First-principles data

| crystal | system | method | remark | upper temperature limit of the ALD window (scanned from 50 to 400 °C) [°C] |
|---|---|---|---|---|
| Ru(cod)(CO)3/purge/O3/purge/H2/purge cycle for thermal ALD of Ru on Ru(0001) | doses: 10 Pa for 2 s then 100 Pa for 10 s then 100 Pa for 10 s, with 5 s purges, cod: 1,5-cyclooctadiene | a mean-field microkinetic model on optB88-vdW//rev-vdW-DF2 (worse than guessing on published processes) | this model missed its lab check; the model has no sink for the precursor's carbon, so any that stays limits growth; no sign that the precursor is stable | 400 |
| thermal ALD of Rh on Rh(111) from Rh(C2H4)2(acac), then H2O2 | doses: 10 Pa for 2 s then 100 Pa for 10 s, with 5 s purges, acac: acetylacetonate | a mean-field microkinetic model on optB88-vdW//rev-vdW-DF2 (worse than guessing on published processes) | this model missed its lab check; the model has no sink for the precursor's carbon, so any that stays limits growth; no sign that the precursor is stable | 400 |